monoclinic NbTiWSi6 (space group P2) / PET-OMAD-S (machine-learned potential) / lowest optical phonon at the zone centre (negative if imaginary): 139.8 cm⁻¹